Ca2AsI (0001)/AlP (111)A; r2SCAN+rVV10; interfacial work of separation: 0.66 J/m^2; shortest interatomic distance across the interface: 2.69 Å; interfacial dipole shift: -0.24 eV
cubic GaN (110)/Cu3VSe4 (110); r2SCAN+rVV10; shortest interatomic distance across the interface: 1.95 Å
TaTe4 (110)/cubic La2O3 (110); r2SCAN+rVV10 (remark: this method failed a lab check: work of separation); interfacial work of separation: 0.43 J/m^2
TiCo2Ga on β-Ga2O3 (001); r2SCAN with HSE06 band edges (remark: this method failed its lab check); Schottky barrier height for electrons: 0.77 eV; Schottky barrier height for holes: 3.42 eV
Sr (111) bonded to SrO-ended SrTiO3 (001) (cubic perovskite structure); r2SCAN+rVV10 (remark: this method failed its lab check); interfacial work of separation: 0.89 J/m^2; work of adhesion (capped at twice the metal surface energy): 0.86 J/m^2; angle of contact: 0 °
CrSb (0001)/Co2B (110); r2SCAN+rVV10; interfacial work of separation: 4.53 J/m^2; shortest interatomic distance across the interface: 2.45 Å; ΔΦ (film relative to the substrate): -1.35 eV
Sb2Te (0001)/ferroelectric orthorhombic HfO2 (100); r2SCAN+rVV10 (remark: this method failed a lab check: work of separation); interfacial work of separation: 0.41 J/m^2
V (110) bonded to Sc2O3 (110) (bixbyite structure); r2SCAN+rVV10; interlayer distance at the interface: 1.66 Å
MgGeP2 (110)/CuGaSe2 (110); r2SCAN+rVV10; interfacial work of separation: 1.52 J/m^2; shortest interatomic distance across the interface: 2.22 Å; potential step due to the interface dipole: -0.18 eV
WN (0001) on an Ag2O3 (010) substrate; r2SCAN+rVV10 with HSE06 band edges (remark: this method failed a lab check: a barrier's change between two metals on one substrate); Schottky barrier height for electrons: 0.37 eV; Schottky barrier height for holes: 1.33 eV
Er3Si5 on ZnSe (110); r2SCAN with HSE06 band edges (remark: this method failed a lab check: a barrier's change between two contacts on one III–V crystal; this method failed a lab check: a barrier's change between two nitrides or other such compounds on Si or Ge; 4f levels left out); Schottky barrier height for electrons: 0.96 eV; Schottky barrier height for holes: 1.33 eV
Im-3m Ta(100) on P4/nmm ZrSiSe(001); r2SCAN+rVV10; interfacial work of separation: 2.00 J/m^2; shortest interatomic distance across the interface: 2.54 Å; ΔΦ (film relative to the substrate): -0.82 eV